First-principles data

compound & space group & case & method & remark & result & lab value \\
\hline
GeSe (germanium(II) selenide) & - & 2D sheet, in-plane strain: -1%, biaxial & LDA & - & elastic strain energy 1.807 meV/atom; avg. in-plane σ$_{2D}$ (tension > 0) -0.521 N/m & - \\
wurtzite GaP & P63mc & - & PBE & - & hole conductivity effective mass (directional harmonic mean) 0.241 m0 & GaP (sphalerite, F-43m): hole mass = 0.67 m_e \\
Ta$_6$NbC$_7$ & Immm & +1% equibiaxial strain in (001), other strain components zero & r2SCAN & - & DOS within ~0.4 eV of E$_F$ 0.315 states/eV per atom; elastic strain energy 5.571 meV/atom; mean biaxial stress (tension positive) 7.817 GPa & - \\
B$_2$NP & Cm & - & GFN1-xTB (tight binding) & - & bulk modulus K 213 GPa & - \\
SnGeSi$_2$O$_8$ & Pm & -1.5% isotropic strain within the (100) plane & SevenNet-l3i5 (machine-learned potential) & - & elastic strain energy 5.674 meV/atom; mean biaxial stress (tension positive) -6.411 GPa & - \\
HgZnSnS4 & I-4 & -4.5% uniaxial strain along [110] & HSE06@PBE & - & calculated band-gap energy 2.03 eV & - \\
YAlBN$_3$ & P3m1 & - & PBE & - & ρ$_{calc}$ 4.079 g/cm^3; mean nearest-neighbor separation 1.817 Å; unit-cell parameter a 3.190 Å; unit-cell parameter c 15.58 Å; mean distance d$_{avg}$ of the 4 nearest atoms from the Y site 2.163 Å & - \\
AgSb$_2$Au & Cmmm & - & LDA & - & DOS within ~0.2 eV of E$_F$ 0.388 states/eV per atom; mean Fermi velocity ⟨v$_F$⟩ 12.14 10⁵ m/s & - \\
FeB$_4$ (iron tetraboride) & Pnnm & P = 5 GPa & PBE & - & DOS within ~0.2 eV of E$_F$ 0.334 states/eV per atom & - \\
SnCN$_2$H$_5$Br$_3$ & Amm2 & - & PBE+D3 & - & ΔE$_f$ -0.56 eV per atom & - \\
Cu$_2$PF & R$\bar{3}$m & P = 4 GPa & LDA & - & DOS within ~0.2 eV of E$_F$ 0.304 states/eV per atom; mean Fermi velocity ⟨v$_F$⟩ 6.290 10⁵ m/s & - \\
Ca$_3$ZrOsO$_7$ & I4mm & - & r²SCAN+rVV10 & - & net spin moment 0.16 μ_B/atom & - \\
CaGa$_5$ & F$\bar{4}$3m & P = 0.5 GPa & WC & - & density of states at the Fermi energy 0.592 states/eV per atom & - \\
ordered Cd$_{0.25}$Zn$_{0.75}$O & P3m1 & - & PBE+D3 & doubtful: it includes the strain energy of another functional's geometry & ΔE$_f$ -1.31 eV per atom & - \\
NaC (disodium acetylide) & I4$_1$/acd & +2.25% equibiaxial strain in (001), other strain components zero & PBE & - & elastic strain energy 3.867 meV/atom; mean biaxial stress (tension positive) 1.516 GPa & - \\
W2MoO9 & Cmmm & +1% biaxial strain in the (010) plane & PBE & doubtful: the gap is so narrow that the bands may be inverted & hole conductivity effective mass (directional harmonic mean) 1.981 m0 & - \\
BaSrV$_2$O$_7$ & Immm & - & r2SCAN & - & maximum local spin moment 0.000 μB & - \\
VCrSe2 & C2/m & +1% biaxial strain in the (001) plane & PBE & - & volume 18.3 Å³ per atom & - \\
HfZrSi2O8 & I-4m2 & +0.8% biaxial strain in the (001) plane & PBE & - & hole conductivity effective mass (directional harmonic mean) 2.229 m0; elastic strain energy 1.480 meV/atom; mean biaxial stress (tension positive) 2.685 GPa & - \\
Ga2LuAlO6 & R3 & +1% uniaxial strain along [0001] & PBE & - & conduction-band effective mass 0.30 m0 & - \\
K$_2$PbSnBr$_6$ & P4/mmm & - & PBE+D3 & - & hole conductivity effective mass (directional harmonic mean) 0.088 m0 & - \\
SrYCo$_4$O$_7$ & C2 & - & PBE+U & - & unit-cell parameter a 8.778 Å; b-axis lattice constant 8.977 Å; unit-cell parameter c 6.191 Å; conventional unit-cell parameter β 134.7 ° & - \\
BaCoSO & Cmcm & +1% biaxial strain in the (100) plane & PBEsol+U & - & net spin moment 0.75 μ_B/atom & - \\
GeSb$_2$Se$_2$Te$_2$ & - & 2D sheet & HSE06 & - & calculated lowest direct band-gap energy E$_{dir}$ 0.832 eV & - \\